DFT results

Formula	Symmetry	System	Functional	Remark	Result
NbTe4	C2/c	Ge substituting for Nb, 1 in 6	vdW-DF2	doubtful	substitution energy 2.00 eV
V2MoPd	P4/mmm	(110) surface, 10.8 Å film	vdW-DF3-opt2	-	theoretical band gap 0.00 eV
Cd₂GeSe₄(101)	#121	10.5 Å thick film	HSE06	-	mean distance to the nearest neighbour 2.423 Å; distance between the film's outermost nuclei 9.309 Å; shortest distance between two atoms 2.309 Å
MgCuP	#186	-	PET-MAD-S 1.6+D3(BJ) (machine-learned potential)	-	shear modulus (Hill average) 44.41 GPa; Young's modulus (Hill average) 115.7 GPa; elastic constant C11 172.8 GPa; elastic constant C12 110.0 GPa; elastic constant C13 43.14 GPa; elastic constant C33 155.6 GPa
Fe₄RhPd₄(110)	#139	11.2 Å thick film	HSE06	doubtful: it includes the strain energy of another functional's geometry	surface energy 1.67 J/m2
ZrTa₄C₃	#194	-	SOGGA11	-	energy of formation -0.74 eV/atom
InAl₂As₃	#31	-	r2SCAN	-	theoretical widest gap near the Fermi level 1.364 eV; theoretical gap between filled and empty levels 1.364 eV
AuInSb	P3m1	-	PET-OMAD-S (machine-learned potential)	-	lowest optical phonon at the zone centre (negative if imaginary) 93.12 cm⁻¹
VSnSe4	C2/m	sheet, 1 layer	PBEsol+DMFT	-	largest lasting moment of a d shell in the paramagnet 0.881 μB; largest instantaneous moment of a d shell 1.984 μB; mass enhancement of the quasiparticles 1.869
Ca₂Pd₂Cu	#12	platinum substitutional on palladium, site fraction 1/12	r2SCAN	-	density of states within about 0.4 eV of the Fermi level 0.337 states/eV per atom
NiV₂Se₄(010)	#12	5.0 Å thick film	r2SCAN	-	surface energy 0.46 J/m2
MgRuNiAl(110)	#216	12.6 Å thick film	optB86b-vdW	-	work function 4.52 eV